DFT results

orthorhombic scandium platinum sulfide (Sc<sub>2</sub>PtS) (space group Cmcm, orthorhombic) by DFT-r2SCAN → mean interband ε2 from 800 to 2500 nm 20
cubic ZrNi<sub>4</sub>Ag intermetallic (space group F-43m, cubic) by DFT-r2SCAN → nearest neighbours (Ni–Ni) 2.38 Å, nearest neighbours (Ni–Ag) 2.81 Å, nearest neighbours (Zr–Ni) 2.81 Å
P2O3 (space group P21) by r2SCAN+rVV10 → elastic constant (C46) 3.7 GPa
CaInGaBi (space group Pmmm) by r2SCAN+rVV10 → interband ε2 (0.5 eV) 107, interband ε2 (0.75 eV) 74, interband ε2 (1 eV) 50, interband ε2 (1.25 eV) 28, interband ε2 (1.5 eV) 24, interband ε2 (2 eV) 19